NbAs in I41md, #109, freestanding 0.69 nm (100) film, 4 atomic layers thick, top surface covered by an ordered oxygen overlayer at 2.4 atoms nm⁻², T = 300 K, current ∥ [010] by DFT (r2SCAN) (remark: not checked against measurements; a slightly lower magnetic state may exist) → ballistic-limit G/W (chemical potential shift Δμ = -0.2 eV) 3.52 G₀/nm, ballistic-limit G/W (chemical potential shift Δμ = -0.1 eV) 2.95 G₀/nm, ballistic-limit G/W (chemical potential shift Δμ = +0.1 eV) 1.69 G₀/nm, ballistic-limit G/W (chemical potential shift Δμ = +0.2 eV) 1.99 G₀/nm
OsSi in Pm-3m, #221, freestanding 1.78 nm (111) film, 21 atomic planes, both outermost planes Si, [10-1] transport at 300 K by RPBE on rescaled r²SCAN geometries (remark: not checked against measurements) → ballistic conductance divided by width (Gb/W) 11.0 G₀/nm, G_ballistic/A 0.472 ×10¹⁵ S/m², Sharvin conductance per unit area relative to the bulk value 0.982, conductivity relative to bulk at the same constant relaxation time 0.653
WSi2 in I4/mmm, free-standing 3.12 nm thick (001) film, 24 atomic layers, both faces Si-terminated and cut 1.29 Å above the next W layer, 300 K, current along [110] by PBEsol + non-self-consistent spin-orbit coupling on rescaled r²SCAN geometries (remark: not checked against measurements) → ballistic conductance divided by width (Gb/W) 8.41 G₀/nm, G_ballistic/A 0.209 ×10¹⁵ S/m², Sharvin conductance per unit area relative to the bulk value 1.58, conductivity relative to bulk at the same constant relaxation time 1.10
PtAl2 in Fm-3m, #225, freestanding 0.79 nm (100) film, 5 atomic planes, both outermost planes Al, [001] transport at 300 K by PBEsol on rescaled r²SCAN geometries (remark: not checked against measurements) → ballistic-limit G/W (chemical potential shift Δμ = -0.2 eV) 7.92 G₀/nm, ballistic-limit G/W (chemical potential shift Δμ = -0.1 eV) 8.33 G₀/nm, ballistic-limit G/W (chemical potential shift Δμ = +0.1 eV) 8.53 G₀/nm, ballistic-limit G/W (chemical potential shift Δμ = +0.2 eV) 8.42 G₀/nm